Computed values

Formula; Theory; Coefficient of linear thermal expansion (CLTE) at room temperature from MD simulations using a DFT-corrected machine-learning potential [ppm/K]
scheelite-type hafnium germanate; PET-MAD corrected by r²SCAN, by classical dynamics at 300 K; 6.7